{"compound": "Al4CuAg2Ir", "space_group": "P3m1", "method": "DFT-HSE06", "density of states within about 0.2 eV of the Fermi energy [states/eV per atom]": 0.180}
{"compound": "Ni4CoPd", "space_group": "Pmmm", "method": "DFT (LDA)", "density of states within about 0.2 eV of the Fermi energy [states/eV per atom]": 1.343, "spin polarisation near the Fermi level [%]": -74.85, "max. atomic spin moment m_s [μB]": 1.718}